CH3CHCHC adsorbed on Ru(0001)
functional: rev-vdW-DF2
nearest-neighbour C_ads–Ru_surf distance: 1.99 Å
maximum C-C bond length within the adsorbate: 1.51 Å
largest C-H bond length inside the adsorbate: 1.12 Å